Calculated properties

a 3-layer stack of GaSe in AbbA CaaC AbbA stacking, sites lettered from the bottom, anions in capitals / HSE06 on r2SCAN+rVV10 geometries (remark: not checked against measurements) / wavefunction weight on layer 2 from the bottom at the conduction band edge E_c 42 % / wavefunction weight on layer 3 from the bottom at the conduction band edge E_c 29 %
a stack of MoS2, WS2 and MoS2 (bottom to top) in AbA BcB CbC stacking, sites lettered from the bottom, anions in capitals, strained to a common lattice / HSE06 on r2SCAN+rVV10 geometries (remark: not checked against measurements) / wavefunction weight on layer 2 from the bottom at the conduction band edge E_c 0.00 % / wavefunction weight on layer 3 from the bottom at the conduction band edge E_c 0.00 %
stack of α-In2Se3 (fourfold side up), α-In2Se3 (fourfold side down) and α-In2Se3 (fourfold side down) (bottom to top) in AcBbA CbBaC AbBcA stacking, site letters run upward through the stack, cations lowercase and anions uppercase / r2SCAN+rVV10 (remark: not checked against measurements; rough, as the gap is nearly or fully closed) / wavefunction weight on layer 2 from the bottom at the conduction band edge E_c 52 % / wavefunction weight on layer 3 from the bottom at the conduction band edge E_c 5 %
stack of α-In2Se3-type In2S3 (fourfold side up), α-In2Se3-type In2S3 (fourfold side down) and α-In2Se3-type In2S3 (fourfold side up) (bottom to top) in AcBbA BcCaB CbAaC stacking, site letters run upward through the stack, cations lowercase and anions uppercase / HSE06 on r2SCAN+rVV10 geometries (remark: not checked against measurements) / wavefunction weight on layer 2 from the bottom at the conduction band edge E_c 49 % / wavefunction weight on layer 3 from the bottom at the conduction band edge E_c 10 %
AbA BaB AbA configuration of a WSe2/MoSe2/WSe2 heterostack (bottom → top), stacking sequence read from the bottom up, capital letters denote anions, lattice-matched by strain / HSE06 on r2SCAN+rVV10 geometries (remark: not checked against measurements) / wavefunction weight on layer 2 from the bottom at the conduction band edge E_c 100 % / wavefunction weight on layer 3 from the bottom at the conduction band edge E_c 0.00 %